First-principles data

PBEsol on HSE06 geometries gives N$_{Si}$–Sn$_{Si}$ in diamond cubic Si (charge 0, spin 1/2, about C3v symmetry, nucleus: Si with 4 Si at 2.34 to 2.36 Å, 3.94 Å from the atom with the most spin, mean of 3 alike) (remark: the isotropic part lacks core polarization) an isotropic hyperfine constant a(²⁹Si) of -15.5 MHz and a b(²⁹Si) (A∥ = a + 2b) of -1.99 MHz.
DD-PBE0 on HSE06 geometries gives N on C's site next to interstitial N in 4H-SiC in P63mc (4H polytype, charge +1, spin 1/2, on the quasi-cubic site of C, about Cs symmetry, nucleus: Si with 2 N at 1.67 to 1.85 Å and 2 C at 1.86 Å, 2.45 Å from the atom with the most spin) (remark: the isotropic part lacks core polarization) an isotropic hyperfine constant a(²⁹Si) of -103 MHz and a b(²⁹Si) (A∥ = a + 2b) of -3.45 MHz.